First-principles data

Q: What does DFT-LDA give for NbTiSSe3 (No. 156) (pressurized to 3 GPa)?
A: The near-Fermi-level density of states (DOS, window half-width ≈ 0.2 eV) is 0.502 states/eV per atom.

Q: What does PBE+D3(BJ) give for La3Ag (No. 194) (pressurized to 3 GPa)?
A: The near-Fermi-level density of states (DOS, window half-width ≈ 0.2 eV) is 1.187 states/eV per atom.

Q: What does DFT (PBE) give for AgPt2ScO4 (Immm) (remark: doubtful: it relaxed to a cell whose proportions differ from the given one's by over 8%)?
A: The near-Fermi-level density of states (DOS, window half-width ≈ 0.2 eV) is 0.677 states/eV per atom.

Q: What does r²SCAN+D3(BJ) give for hcp lanthanum metal (No. 194) (+2.4% [11-20] uniaxial strain)?
A: The near-Fermi-level density of states (DOS, window half-width ≈ 0.2 eV) is 1.839 states/eV per atom, the mean carrier speed at the Fermi energy is 3.667 10⁵ m/s and the σ_uniaxial (tensile > 0) is 0.893 GPa.

Task: estimate the DFT-LDA result for cubic BaNbO3.
Answer: near-Fermi-level density of states (DOS, window half-width ≈ 0.2 eV) 0.248 states/eV per atom

Q: What does LDA+SOC give for Cu2NF (No. 115)?
A: The near-Fermi-level density of states (DOS, window half-width ≈ 0.2 eV) is 0.322 states/eV per atom and the mean carrier speed at the Fermi energy is 3.563 10⁵ m/s.

Task: estimate the DFT (r2SCAN) result for nickel trialuminide (No. 44) (fixed TiAl3 cell).
Answer: near-Fermi-level density of states (DOS, window half-width ≈ 0.2 eV) 0.510 states/eV per atom and mean carrier speed at the Fermi energy 6.923 10⁵ m/s

Q: What does PW91 give for ScV2N2Br (P-6m2) (+4.5% uniaxial strain along [1-100], other dimensions held)?
A: The near-Fermi-level density of states (DOS, window half-width ≈ 0.2 eV) is 0.869 states/eV per atom, the ΔE vs. the undeformed cell is 20.04 meV per atom and the σ_uniaxial (tensile > 0) is 10.14 GPa.

Task: estimate the LAK result for WZrSi2 (Pmc21) (on the lattice of WTiSi2).
Answer: near-Fermi-level density of states (DOS, window half-width ≈ 0.2 eV) 0.536 states/eV per atom

Q: What does DFT (PBE) give for Hf2SiNb2N5 (Immm)?
A: The near-Fermi-level density of states (DOS, window half-width ≈ 0.2 eV) is 0.366 states/eV per atom.

Task: estimate the SCAN result for Na2ZrWS4 (No. 187).
Answer: near-Fermi-level density of states (DOS, window half-width ≈ 0.2 eV) 0.584 states/eV per atom

Task: estimate the DFT (PBEsol) result for V2SeP (No. 187).
Answer: near-Fermi-level density of states (DOS, window half-width ≈ 0.2 eV) 0.658 states/eV per atom and mean carrier speed at the Fermi energy 3.005 10⁵ m/s

Q: What does PBEsol+SOC give for TeSe (No. 123)?
A: The near-Fermi-level density of states (DOS, window half-width ≈ 0.2 eV) is 0.541 states/eV per atom and the mean carrier speed at the Fermi energy is 13.76 10⁵ m/s.

Task: estimate the WC result for HfWN2 (No. 187) (-2.4% [0001] uniaxial strain).
Answer: near-Fermi-level density of states (DOS, window half-width ≈ 0.2 eV) 0.378 states/eV per atom

Q: What does DFT (r2SCAN) give for GdFePt (No. 74)?
A: The near-Fermi-level density of states (DOS, window half-width ≈ 0.2 eV) is 0.690 states/eV per atom, the degree of spin polarisation around EF is -26.19 % and the maximum local spin moment is 6.683 μ_B.

Q: What does WC give for CoAl3 (No. 123) ((001)-plane biaxial strain: +1.6%)?
A: The near-Fermi-level density of states (DOS, window half-width ≈ 0.2 eV) is 0.494 states/eV per atom and the mean carrier speed at the Fermi energy is 5.346 10⁵ m/s.

Q: What does DFT-LDA give for ordered In0.5Ga0.5Bi (No. 115) (remark: doubtful)?
A: The near-Fermi-level density of states (DOS, window half-width ≈ 0.2 eV) is 0.116 states/eV per atom.

Task: estimate the RPBE result for CoPtNi2 (No. 65).
Answer: near-Fermi-level density of states (DOS, window half-width ≈ 0.2 eV) 1.328 states/eV per atom, mean carrier speed at the Fermi energy 2.560 10⁵ m/s, degree of spin polarisation around EF -69.75 % and maximum local spin moment 1.897 μ_B

Q: What does LAK give for TiCo2Al2 (No. 139)?
A: The near-Fermi-level density of states (DOS, window half-width ≈ 0.2 eV) is 0.735 states/eV per atom, the degree of spin polarisation around EF is -39.45 % and the maximum local spin moment is 1.820 μ_B.

Q: What does DFT (PBEsol) give for B2 PdAl (pressurized to 20 GPa)?
A: The near-Fermi-level density of states (DOS, window half-width ≈ 0.2 eV) is 0.302 states/eV per atom and the mean carrier speed at the Fermi energy is 9.969 10⁵ m/s.

Q: What does DFT-LDA give for ordered Hf0.6Zr0.4N (No. 166) (pressurized to 12 GPa)?
A: The near-Fermi-level density of states (DOS, window half-width ≈ 0.2 eV) is 0.314 states/eV per atom.

Task: estimate the rev-vdW-DF2 result for MgFeO3 (No. 148) (remark: doubtful: the average over energy may be far from the value at the Fermi level itself, and can even change the other way).
Answer: near-Fermi-level density of states (DOS, window half-width ≈ 0.2 eV) 0.575 states/eV per atom

Task: estimate the optB88-vdW result for Mo3CrN4 (P-6m2) (+1.6% biaxial strain in the (0001) plane, other dimensions held).
Answer: near-Fermi-level density of states (DOS, window half-width ≈ 0.2 eV) 0.546 states/eV per atom

Q: What does optB88-vdW give for Pt3NiGeSi3 (Pm)?
A: The near-Fermi-level density of states (DOS, window half-width ≈ 0.2 eV) is 0.306 states/eV per atom.

Task: estimate the optB86b-vdW result for PdNi3Si2 (No. 164) (pressurized to 1.5 GPa).
Answer: near-Fermi-level density of states (DOS, window half-width ≈ 0.2 eV) 0.546 states/eV per atom

Q: What does DFT (PBEsol) give for ZrTaSi (No. 46)?
A: The near-Fermi-level density of states (DOS, window half-width ≈ 0.2 eV) is 0.546 states/eV per atom.

Q: What does DFT (PBE) give for RuIr4Co3 (No. 3) (strained +6.75% in shear between [001] and [010])?
A: The near-Fermi-level density of states (DOS, window half-width ≈ 0.2 eV) is 1.383 states/eV per atom, the degree of spin polarisation around EF is -2.46 % and the maximum local spin moment is 1.455 μ_B.

Task: estimate the PW91 result for InPb (No. 221).
Answer: near-Fermi-level density of states (DOS, window half-width ≈ 0.2 eV) 0.512 states/eV per atom, mean carrier speed at the Fermi energy 12.51 10⁵ m/s, second-order elastic constant C11 35.42 GPa, second-order elastic constant C12 40.13 GPa and second-order elastic constant C44 11.91 GPa

Task: estimate the DFT (r2SCAN) result for Cs2AuScI6 (P4/mmm) (on the lattice of Cs2AuAlI6) (remark: doubtful: the k-mesh, or the interpolation on it, may be too coarse).
Answer: near-Fermi-level density of states (DOS, window half-width ≈ 0.2 eV) 0.115 states/eV per atom

Task: estimate the AM05 result for NbMoCN (No. 156) ((0001)-plane biaxial strain: -2.4%).
Answer: near-Fermi-level density of states (DOS, window half-width ≈ 0.2 eV) 0.234 states/eV per atom, ΔE vs. the undeformed cell 27.63 meV per atom and average in-plane normal stress (+ tensile, − compressive) -18.21 GPa

Task: estimate the DFT-LDA result for Cu4CoNiSn2 (No. 38) (-1.2% [001] uniaxial strain).
Answer: near-Fermi-level density of states (DOS, window half-width ≈ 0.2 eV) 0.568 states/eV per atom, ΔE vs. the undeformed cell 0.869 meV per atom and σ_uniaxial (tensile > 0) -1.825 GPa

Q: What does GFN1-xTB (tight binding) give for a sheet of NbMoS4?
A: The near-Fermi-level density of states (DOS, window half-width ≈ 0.2 eV) is 0.851 states/eV per atom.